Simulation summary

Ge(100) contacted by PdCu by r2SCAN => interfacial energy -0.36 J m⁻²
AlGaN$_{2}$(000$\bar{1}$) contacted by ZrGa by r2SCAN => interfacial energy 0.78 J m⁻²